DFT results

According to r²SCAN, Fr2PtH4 (I4/mmm) has an atomic volume of 25.5 A^3/atom.

At the r²SCAN level, Cd4ZnS5 (R3m) (+2.4% biaxial strain in the (0001) plane) shows an out-of-plane strain normal to (0001) of -1.996 %.

At the PBE0-1/3 level, orthorhombic cesium magnesium tin silicide Cs4Mg2SnSi (Amm2) shows an atomic volume of 45.1 A^3/atom.

According to MACE-MPA-0 (machine-learned potential), MgZrCoRh (P-42m) has a formation energy per atom of -0.44 eV per atom.

According to r²SCAN, PuSb (Fm-3m) has a density of states N(E) averaged over approximately EF ± 0.2 eV of 2.570 states/eV per atom, a mean Fermi speed of 1.070 10⁵ m/s, a spin polarisation in the vicinity of the Fermi level of 96.43 % and a max. atomic spin moment ms of 4.981 Bohr magnetons. Experimentally, PuSb (Fm-3m) has an ordered moment of 0.75 μB (NaCl type, for Pu, ferromagnetic phase).

At the HSE level, tetragonal Sc4ZrFe5 intermetallic (P4/mmm) (remark: doubtful: it relaxed to a cell whose proportions differ from the given one's by over 8%) shows a density of states N(E) averaged over approximately EF ± 0.2 eV of 0.575 states/eV per atom, a spin polarisation in the vicinity of the Fermi level of 2.67 % and a max. atomic spin moment ms of 3.284 Bohr magnetons.

At the AM05 level, monoclinic K2H2Te (C2/c) (remark: doubtful) shows a hole effective mass mh* harmonically averaged over directions of 3.772 mₑ.

At the PET-OMat-S (machine-learned potential) level, monoclinic RhNiSi3Ge (P21/m) shows a polycrystalline transverse sound velocity of 1.967 km/s and a Debye temperature derived from elastic moduli of 270.1 K.

At the HSE level, rhombohedral LiCr2IO6 (R3) shows a theoretical lowest direct bandgap of 3.540 eV and a max. atomic spin moment ms of 2.810 Bohr magnetons.

According to GGA-PBEsol, MgSbTe2Cl (C2/m) has a polycrystalline transverse sound velocity of 1.756 km/s and a Debye temperature derived from elastic moduli of 187.5 K.

According to HSE, monoclinic Mo3TiSe4Te4 (Pm) has a theoretical band gap of 0.00 eV.

According to GGA-PBEsol, orthorhombic V3Mn4Ga intermetallic (Pmmm) has a formation energy per atom of -0.28 eV per atom.

At the PET-OMAD-S (machine-learned potential) level, tetragonal Ta5Nb2 intermetallic (I4/mmm) shows an elastic constant C44 of 22.51 GPa, a Poisson's ratio (Hill) of 0.434, an aggregate compressional wave velocity VP of 3.676 km/s, a polycrystalline transverse sound velocity of 1.255 km/s and a Debye temperature derived from elastic moduli of 163.2 K.

According to PET-OMat-S (machine-learned potential), tetragonal NpGa3 intermetallic (P4/mmm) (+0.75% uniaxial strain along [110]) (remark: not the ground state) has an atomic volume of 19.6 A^3/atom.

At the GW (G₀W₀@PBE) level, hexagonal MgPbSSe (P-6m2) (+1.6% biaxial strain in the (0001) plane) shows a theoretical lowest direct bandgap of 1.219 eV.

At the GGA-PBEsol level, PbZn2SnTe4 (Pmmm) shows a formation energy per atom of -0.16 eV per atom.